Within HSE06 at r2SCAN's lattice, a defect pair of an oxygen interstitial defect and a carbon interstitial defect in diamond cubic silicon (#227) (charge 0, Cs symmetry, local vibrational mode: the 3rd highest of 5) is found to have a harmonic vibrational frequency (64-site supercell, single k-point) of 760 cm^-1.
Within PBEsol, the band of the antisymmetric deformation of CH3 bonded to C (mixed with the scissor of CH2 bonded to C and N; 4 modes per cell) at the reacting site after the step O-H* + O-Hf(NEtMe)3* → (O)2Hf(NEtMe)2* + HNEtMe (earlier: Hf(NEtMe)4 binds at O-H and loses NEtMe as HNEtMe) on amorphous SiO2 with 4.1 OH per nm² (1.5 nm² cell) (remark: such values missed their lab check in r2SCAN+rVV10; one small patch, and a learned potential made the glass; the product may have lower forms) is found to have an intensity-weighted band centre (harmonic) of 1418 cm^-1.